crystal, system, functional, remark, result
"thermal ALD of Ir on Ir(111) from IrCl(CO)3, then O3, then H2", "doses: 10 Pa for 2 s then 100 Pa for 10 s then 100 Pa for 10 s, with 5 s purges", a mean-field microkinetic model on rev-vdW-DF2 (worse than guessing on published processes), "this model missed its lab check; the model has no sink for the precursor's carbon, so any that stays limits growth; by-products leave only because the model's crowding weakens their binding; unlimited, CVD-like growth from an endless supply of gas", net Ir deposition per ALD cycle at 300 °C 46 atoms/nm²; net Ir deposition per ALD cycle at 400 °C 2200 atoms/nm²
Ir(acac)3–purge–Si2H6–purge sequence for thermal ALD of IrSi on the Si-terminated IrSi(011) substrate (lattice constants b < a < c), "doses: 10 Pa for 2 s then 100 Pa for 10 s, with 5 s purges, acac: acetylacetonate", a mean-field microkinetic model on rev-vdW-DF2 (worse than guessing on published processes), "this model missed its lab check; growth from the precursor alone may be false; the model has no sink for the precursor's carbon, so any that stays limits growth; no growth of IrSi, with solid SiO2 favoured; that may be false, as this functional puts deposition too far uphill", net Ir deposition per ALD cycle at 100 °C 0.00 atoms/nm²; net Si deposition per ALD cycle at 100 °C 0.00 atoms/nm²